First-principles data

C2N2 [Pbca] | vdW-DF3-opt2 | directionally averaged hole effective mass (harmonic mean): 3.422 m₀
orthorhombic Rb2Cu2STe [Amm2, No. 38] | DFT (PBEsol) (remark: doubtful) | directionally averaged hole effective mass (harmonic mean): 0.534 m₀
hexagonal Zr5Ge [P-62m, No. 189] | DFT (PBEsol) | ΔEf: -0.2 eV per atom
orthorhombic In3GaAs2Sb2 [Fmm2, No. 42], (001) biaxial strain, ε = +1.5% | PET-MAD-S 1.6 (machine-learned potential) | mean atomic volume: 30 A^3/atom